DFT results

[r²SCAN] Cu15Si4-type Li15Ge4: real dielectric function ε_1(633 nm) = 6.0, imaginary part of the dielectric constant at a wavelength of 633 nm = 12
[r²SCAN] Al4Pd3Ca2Si [P-4m2]: real dielectric function ε_1(633 nm) = -10, imaginary part of the dielectric constant at a wavelength of 633 nm = 14